First-principles data

Q: What does LDA give for Hf substituting for Zr in Zr2CuAl5 (space group Pbam) (1 in 8) (remark: doubtful: it includes the strain energy of another functional's geometry)?
A: The substitution energy is 0.34 eV.

Q: What does LDA give for a neutral vacancy on the Mo sublattice (site 4 of 7) in WMo7N4 (tungsten molybdenum nitride) (space group Pmm2) (supercell size: 24 atoms, reference: pure elements) (remark: doubtful: it includes the strain energy of another functional's geometry)?
A: The formation energy is 1.95 eV.

As measured, bulk LiI (NaCl structure, Fm-3m) has a band gap of 6.1 eV.
Q: What does GW (G0W0 from r2SCAN) give for the (110) facet of rock-salt lithium iodide (8.4 Å slab)?
A: The calculated band gap is 6.53 eV.

Q: What does PET-MAD-S 1.6 (machine-learned potential) give for ScZr2Zn3 (space group P4/mmm)?
A: The volume is 18.4 Å³ per atom.

Task: estimate the r2SCAN+D3(BJ) result for La substituting for Nb in ferroelectric LiNbO3 (space group R3c) (1 in 8) (remark: doubtful: it includes the strain energy of another functional's geometry).
Answer: substitution energy 4.57 eV

Q: What does PBEsol give for Mg5In2Ga (space group I4/mmm) (remark: without LO-TO splitting)?
A: The highest zone-center phonon frequency is 254 cm⁻¹.

Task: estimate the r2SCAN result for VH4O2ICl (space group Cm) (remark: not the ground state; doubtful).
Answer: hole mass (harmonic mean over directions) 3.955 m_e

Task: estimate the HSE06 result for Ti on the Hf site (site 1 of 2) in Hf2TaNb3N6 (hafnium tantalum niobium nitride) (space group P3m1) (substitution level 1/8).
Answer: density of states within about 0.4 eV of the Fermi level 0.178 states/eV per atom

Q: What does HSE06 give for S on the Br site in CsScCdBr6 (cesium scandium cadmium bromide) (space group P312) (substitution level 1/18)?
A: The calculated widest gap near the Fermi level is 2.041 eV, the calculated gap between filled and empty levels is 1.832 eV, the net spin moment of the cell is 1 μB and the largest spin moment on one atom is 0.706 μB.

Task: estimate the HSE06 result for Pb on the Sn site in In7Sn2 intermetallic (space group P-31m) (substitution level 1/6).
Answer: density of states within about 0.4 eV of the Fermi level 0.428 states/eV per atom

Task: estimate the PBEsol result for K on the Ca site in infinite-layer CaCuO2 (substitution level 1/8).
Answer: substitution energy 4.12 eV

Q: What does PBEsol give for the (110) facet of β-platinum(IV) oxide (space group Pnnm) (6.4 Å slab)?
A: The surface energy is 1.27 J/m².

Q: What does MACE-MPA-0 (machine-learned potential) give for BaIrNiCu (space group R3m)?
A: The shear modulus (Hill average) is 31.17 GPa, the Young's modulus (Hill average) is 82.52 GPa, the elastic constant C11 is 194.1 GPa, the elastic constant C12 is 83.28 GPa, the elastic constant C13 is 21.35 GPa and the elastic constant C33 is 111.5 GPa.

Q: What does HISS give for As2STe2 (space group P-1)?
A: The calculated smallest direct gap is 0.640 eV.

Q: What does PBEsol give for Ba4SnGeBi4 (space group Cm)?
A: The formation energy is -0.70 eV per atom.

Experiment gives undoped CdAs2 (tetragonal, I4122) a band gap of 1.0 eV.
Task: estimate the r2SCANh result for Sb substituting for As in CdAs2 (space group I4122) (1 in 16).
Answer: calculated widest gap near the Fermi level 1.024 eV and calculated gap between filled and empty levels 1.024 eV